Q: What does PBEsol ΔSCF on r2SCAN+rVV10 geometries give for a C atom (bonded to 3 H and O; one of 4 alike) of intact adsorbed Hf(OMe)4 on α-cristobalite SiO2(101) with 4.9 single silanols per nm² (coverage 0.61 per nm²) (remark: not checked against measurements)?
A: The C 1s binding energy shift relative to C bonded to 3 H and O in gas-phase Hf(OMe)4 is -0.62 eV.